Simulation summary

[LC-ωPBE-D3(BJ)/SMD//B3LYP-D4] Si-O bond breaking by H2PO4⁻(aq) in SiO2 modeled as a Si(OSiH3)2(OH)-OH cluster, explicit solvation by 3 further H2O, 1 mol dm⁻³ etchant, by an associative mechanism (remark: this method missed its lab check): Gibbs free energy of the reactant complex relative to the separated reactants at 25 °C = 7.8 kJ mol⁻¹, G(TS1) − G(separated reactants) for Si–O formation at 25 °C = 34.0 kJ mol⁻¹, ΔG of the first intermediate (adduct) vs. separated reactants at 25 °C = 30.1 kJ mol⁻¹, Gibbs free energy of the second transition state (H transfer) relative to the separated reactants at 25 °C = 41.3 kJ mol⁻¹, G(INT2, adduct) − G(separated reactants) at 25 °C = 41.5 kJ mol⁻¹, G(TS3, Si-O breaking) − ΣG(isolated reactants) at 25 °C = 44.1 kJ mol⁻¹
[ωB97M-V/SMD//B3LYP-D4] scission by aqueous OH⁻ of the Sn–N bond in a SnF3-NHSn(OH)3 cluster modeling the oxidized surface of tin nitride, microsolvated by 3 additional H2O, c(etchant) = 1 mol/L, bond hydrolysis (remark: this method missed its lab check; includes the metal's uptake of water; the metal may hold too few waters; forms with a further bridge, which can be much lower, were left out): Gibbs free energy of the reactant complex relative to the separated reactants at 25 °C = -251.3 kJ mol⁻¹, Gibbs free energy change from the separated reactants to the product complex at 25 °C = -244.4 kJ mol⁻¹
[ωB97M-V/C-PCM//B3LYP-D4] aqueous oxidation of the Si-H bond of Si(CH3)3-H (a cluster model of hydrogen-rich SiC or SiCO) by HO2⁻, stepwise oxidative pathway, 1 M etchant, 3 added explicit waters (remark: this method missed its lab check): Gibbs free energy of the reactant complex relative to the separated reactants at 25 °C = 29.8 kJ mol⁻¹, Gibbs free energy difference ΔG at 25 °C of transition state 1 (Si-O formation accompanied by H transfer) with respect to the sum of the isolated reactants = 101.8 kJ mol⁻¹, ΔG of the first intermediate (adduct) vs. separated reactants at 25 °C = 86.0 kJ mol⁻¹, G_rel(TS2) at 25 °C (Si–H bond rupture, isolated reactants = 0) = 88.7 kJ mol⁻¹, Gibbs free energy of the second intermediate (bond cleaved, new group on the central atom) relative to the separated reactants at 25 °C = 28.6 kJ mol⁻¹, G_rel(TS3) referenced to separated reactants, H-O bond making and O-O bond breaking, 25 °C = 104.6 kJ mol⁻¹
[PBE0-D3(BJ)/SMD//B3LYP-D4] wet-etch step in which HF in water breaks the Ge-Si bond of the SiGe cluster model Ge(SiH3)(OH)2-SiH3, no added explicit waters, c(etchant) = 1 mol dm⁻³, adduct-free direct pathway (remark: this method missed its lab check): Gibbs free energy of the reactant complex relative to the separated reactants at 25 °C = -5.2 kJ mol⁻¹, free-energy barrier from the separated reactants for Ge–F bond formation and Ge–Si bond cleavage with hydrogen transfer at 25 °C = 171.8 kJ mol⁻¹, Gibbs free energy change from the separated reactants to the product complex at 25 °C = -32.5 kJ mol⁻¹
[ωB97M-V/SMD//B3LYP-D4] Mo-O bond breaking by OH⁻(aq) in MoO3 modeled as a MoO2(OH)-OMoO2OH cluster, microsolvated by 2 additional H2O, c(etchant) = 1 mol/L, bond hydrolysis (remark: this method missed its lab check; includes the metal's uptake of water; the metal may hold too few waters; forms with a further bridge, which can be much lower, were left out): Gibbs free energy of the reactant complex relative to the separated reactants at 25 °C = -98.9 kJ mol⁻¹, relative Gibbs free energy of the Mo–O cleavage TS at 25 °C (separated reactants = 0) = -73.1 kJ mol⁻¹, Gibbs free energy change from the separated reactants to the product complex at 25 °C = -83.9 kJ mol⁻¹
[PBE0-D3(BJ)/SMD//B3LYP-D4] Hf-O hydrolysis step in acidic wet etching of HfO2 (modeled by the Hf(OH)3-OHf(OH)3 cluster) with aqueous H3O⁺, microsolvated by 2 additional H2O, c(etchant) = 1 mol/L, bond hydrolysis (remark: this method missed its lab check; includes the metal's uptake of water; the metal may hold too few waters; forms with a further bridge, which can be much lower, were left out): Gibbs free energy of the reactant complex relative to the separated reactants at 25 °C = -89.4 kJ mol⁻¹, relative Gibbs free energy of the Hf–O cleavage TS at 25 °C (separated reactants = 0) = -40.3 kJ mol⁻¹, Gibbs free energy change from the separated reactants to the product complex at 25 °C = -54.9 kJ mol⁻¹
[PBE0-D3(BJ)/SMD//B3LYP-D4] the aqueous cleavage of the Ge-Ge bond of Ge(OGeH3)(GeH3)2-GeH3 (a cluster model of germanium under its native oxide) by HF2⁻, 3 further explicit waters, etchant at 1 mol/L, direct path with no adduct (remark: this method missed its lab check): Gibbs free energy of the reactant complex relative to the separated reactants at 25 °C = 24.3 kJ mol⁻¹, G_rel of the first TS (Ge-F forming, Ge-Ge breaking) at 25 °C, referenced to the free reactants = 128.0 kJ mol⁻¹, Gibbs free energy of the intermediate (bond cleaved, new group on the central atom) relative to the separated reactants at 25 °C = 115.8 kJ mol⁻¹, Gibbs free energy of the second transition state (H transfer) relative to the separated reactants at 25 °C = 128.2 kJ mol⁻¹, Gibbs free energy change from the separated reactants to the product complex at 25 °C = 42.5 kJ mol⁻¹
[r2SCAN-D4/SMD//B3LYP-D4] Ge-Ge bond cleavage by F⁻ in the germanium cluster model Ge(GeH3)(OH)F-GeH3 in water, explicit solvation by 3 further H2O, 1 mol dm⁻³ etchant, by an associative mechanism (remark: this method missed its lab check): Gibbs free energy of the reactant complex relative to the separated reactants at 25 °C = 19.5 kJ mol⁻¹, G(TS1) − G(separated reactants) for Ge–F formation at 25 °C = 22.9 kJ mol⁻¹, ΔG of the first intermediate (adduct) vs. separated reactants at 25 °C = 11.9 kJ mol⁻¹, Gibbs energy of the second transition state relative to the separated reactants (Ge-O forms and Ge-Ge breaks, 25 °C) = 122.4 kJ/mol, Gibbs free energy of the second intermediate (bond cleaved, new group on the central atom) relative to the separated reactants at 25 °C = 99.3 kJ mol⁻¹, G_rel of the 3rd TS (H transfer, T = 25 °C, zero at separated reactants) = 96.9 kJ mol⁻¹